CoPtF6 [P-31c] | SOGGA11 (remark: doubtful: it includes the strain energy of another functional's geometry) | formation energy from the elements -1.18 eV/atom
NbW4Si3C8 [P3m1] | GGA-PBEsol | formation energy from the elements 0.33 eV/atom
Ti6CrCo5 [Cmmm] | MS1 (remark: doubtful: it includes the strain energy of another functional's geometry) | formation energy from the elements -0.49 eV/atom
MoW₂SiC₄ [P3m1, No. 156], ordering with P3m1 symmetry, 30% of pairs unlike | LAK (remark: doubtful: it includes the strain energy of another functional's geometry) | formation energy from the elements 0.40 eV/atom
Mn₆Mo₂CrSi₃ [C2/m, No. 12] | rMS-RPBEl (remark: doubtful: it includes the strain energy of another functional's geometry) | formation energy from the elements -0.20 eV/atom
CsRbNiCl5 [Imm2] | HSE | formation energy from the elements -1.45 eV/atom
Pd₂HfSe₆ [C2/m, No. 12] | PET-OMAD-S (machine-learned potential) (remark: doubtful: it includes the strain energy of another functional's geometry) | formation energy from the elements -0.58 eV/atom
Ga₂SrAs₂ [R3̄m, No. 166] | r2SCAN+rVV10 (remark: doubtful: it includes the strain energy of another functional's geometry) | formation energy from the elements -0.77 eV/atom